Calculated properties

- Ge7 Sr5 [P-62m]: r2SCAN Sr 4d partial density of states at the Fermi level per eV per Sr atom 0.29, Ge 4s partial density of states at the Fermi level per eV per Ge atom 0.049, Ge 4p partial density of states at the Fermi level per eV per Ge atom 0.27
- C1 Gd2 N6 Si4 [P21/c]: r2SCAN stiffness matrix element C44 109 GPa, stiffness matrix element C55 117 GPa, stiffness matrix element C66 95.4 GPa, stiffness matrix element C15 -12.7 GPa, stiffness matrix element C25 10.8 GPa, stiffness matrix element C35 -7.9 GPa
- Ni4 Rh1 Sc5 [P4/mmm]: r2SCAN CIE L* 66, CIE 1976 a* coordinate 9, CIELAB yellow-blue coordinate b* 1, CIE 1976 a,b chroma 9
- La4 O22 Si4 Ti5 [C2/m]: r2SCAN+U K/G 2.15, longitudinal speed of sound 7.19 km s⁻¹, sound velocity v_T (shear mode) 3.85 km s⁻¹, average sound velocity 4.30 km s⁻¹, Debye temperature θ_D 556 K, κ_ph,min 1.6 W m-1 K-1
- Fe4 Ti1 V1 [F-43m]: r2SCAN reflectivity for light of wavelength 450 nm 53 %, reflectivity for light of wavelength 550 nm 62 %, reflectivity for light of wavelength 633 nm 65 %, reflectivity for light of wavelength 650 nm 64 %
- Be2 O5 Sr3 [P21/c]: r2SCAN bulk modulus (K) 60.4 GPa
- Co7 Ni5 [Pmm2]: r2SCAN per-atom electron population of the occupied Co(3d) states 7.7, E_F-referenced center of mass of the occupied Co 3d partial DOS -2.94 eV, per-atom electron population of the occupied Ni(3d) states 8.8, E_F-referenced center of mass of the occupied Ni 3d partial DOS -2.37 eV
- Ir2 Mg1 Si1 [Fm-3m]: r2SCAN reflectance dip wavelength 480 nm, reflectance at the dip minimum 41 %
- AsTe [I4/mmm]: r2SCAN+rVV10 ρ × λ (worst axis) 12.4 ×10⁻¹⁶ Ω m²
- CsTl(HF2)2 [I422]: r2SCAN+SOC electronic band gap at the r2SCAN+SOC level 5.11 eV
- Sc3Ti3In2 [Pm]: r2SCAN net spin moment 0.85 μB per atom
- Tm2Al3Si2 [C2/m]: r2SCAN per-atom electron population of the occupied Tm(5d) states 2.5, E_F-referenced center of mass of the occupied Tm 5d partial DOS -2.63 eV, per-atom electron population of the occupied Al(3p) states 2.0, E_F-referenced center of mass of the occupied Al 3p partial DOS -3.86 eV, per-atom electron population of the occupied Si(3p) states 2.9, E_F-referenced center of mass of the occupied Si 3p partial DOS -3.73 eV
- Al1 As4 Na3 Sr3 [P63mc]: r2SCAN+rVV10 per-atom electron population of the occupied Al(3p) states 2.0, per-atom electron population of the occupied As(4s) states 1.7, occupied As 4s band center relative to the valence band maximum -9.68 eV, per-atom electron population of the occupied As(4p) states 4.7, occupied As 4p band center relative to the valence band maximum -1.40 eV
- F8 Na6 Ni1 [Fm-3m]: r2SCAN+U shifted to the HSE06 gap refractive index n (λ → ∞) 1.36, ε_inf 1.84, optical constant n at 589 nm 1.36, Abbe number V_d 85, absorption threshold for vertical transitions at α = 1 μm⁻¹ 8.07 eV, computed absorption edge offset above E_g 1.55 eV
- Zr2FePd9 [P4/mmm]: r2SCAN electronic DOS at the Fermi energy 0.16 per eV per atom
- La2GeAt2 [R-3m]: r2SCAN+rVV10 average Bader volume of La 24.6 Å3, average Bader volume of Ge 38.7 Å3, average Bader volume of At 53.0 Å3
- B6 Co1 Y2 [Pbam]: r2SCAN ρ × λ (worst axis) 143 ×10⁻¹⁶ Ω m²
- Ca1 Rh1 Si2 Zn1 [I-4m2]: r2SCAN CIE L* 68, CIE 1976 a* coordinate 6, CIELAB yellow-blue coordinate b* -2, CIE 1976 a,b chroma 6
- Bi2 Mg2 Rb1 Tl1 [P4mm]: r2SCAN+rVV10 energy separation ΔE to the next valence band 0.38 eV
- Hf3CoPd2Al3 [P-62m]: r2SCAN real dielectric function ε_1(633 nm) 10, optical dielectric constant (imaginary part, 633 nm) 30
- B2 Co3 Zn1 [C2/m]: r2SCAN electronic DOS at the Fermi energy 0.33 per eV per atom
- Ge1 N1 V3 [Cmcm]: r2SCAN interband part of Im ε(ω) at a photon energy of 3 eV 12, interband part of Im ε(ω) at a photon energy of 5 eV 12
- Ba2SrZn9 [R-3m]: r2SCAN per-atom electron population of the occupied Ba(5p) states 6.0, E_F-referenced center of mass of the occupied Ba 5p partial DOS -14.12 eV, per-atom electron population of the occupied Zn(3d) states 10, E_F-referenced center of mass of the occupied Zn 3d partial DOS -7.42 eV
- Ir2 Zn1 [C2/m]: r2SCAN V/N 14.0 Å³/atom
- NbIr8 [I4/mmm]: r2SCAN interband part of Im ε(ω) at a photon energy of 0.5 eV 212, interband part of Im ε(ω) at a photon energy of 0.75 eV 99, interband part of Im ε(ω) at a photon energy of 1 eV 60, interband part of Im ε(ω) at a photon energy of 1.25 eV 44, interband part of Im ε(ω) at a photon energy of 1.5 eV 37, interband part of Im ε(ω) at a photon energy of 2 eV 36
- Ag1 Cl8 Mn2 Tl3 [P-3m1]: r2SCAN+U+rVV10 shifted to the HSE06 gap refractive index n (λ → ∞) 1.90, ε_inf 3.60, optical constant n at 589 nm 1.94, Δn (long-wavelength limit) 0.105, birefringence value (Δn) at λ = 589 nm 0.117, Abbe number V_d 27
- La2 Pd1 Pt3 Sn2 [P3m1]: r2SCAN interband part of Im ε(ω) at a photon energy of 3 eV 10, interband part of Im ε(ω) at a photon energy of 5 eV 8.6
- Si3 Y3 Zn1 [Imm2]: r2SCAN V/N 20.9 Å³/atom
- Cl4 Cs2 O1 Se1 [Cmcm]: r2SCAN+rVV10 formation energy relative to the convex hull 22 meV atom⁻¹, crystal binding energy relative to isolated atoms 3.07 eV atom⁻¹, ρ 3.39 g/cc
- K2CuNbSe4 [Fddd]: r2SCAN+rVV10 modulus of the copper nuclear quadrupole coupling e²Qq/h 7.31 MHz, highest ν_NQR(Cu) 3.81 MHz, electric field gradient (EFG) V_zz at niobium nuclei -4.03 ×10²¹ V/m², EFG asymmetry parameter η at the Nb site 0.83, modulus of the niobium nuclear quadrupole coupling e²Qq/h 31.2 MHz, highest ν_NQR(Nb) 4.90 MHz
- As4 Pa1 Sc1 Sr2 [P2/m]: r2SCAN shifted to the HSE06 gap+SOC computed absorption edge offset above E_g 0.20 eV, absorption threshold for vertical transitions at α = 10 μm⁻¹ 1.44 eV, linear absorption coefficient (direct transitions, 589 nm) 32 per μm, maximum theoretical PV efficiency for a 0.5-micrometer-thick absorber (direct absorption only) 19.3 %
- H1 K2 Na1 Te1 [P4/mmm]: r2SCAN+rVV10 electric field gradient (EFG) V_zz at potassium nuclei -1.04 ×10²¹ V/m², EFG asymmetry parameter η at the K site 0.09, modulus of the potassium nuclear quadrupole coupling e²Qq/h 1.51 MHz, highest ν_NQR(K) 0.758 MHz, electric field gradient (EFG) V_zz at sodium nuclei -0.94 ×10²¹ V/m², EFG asymmetry parameter η at the Na site 0.00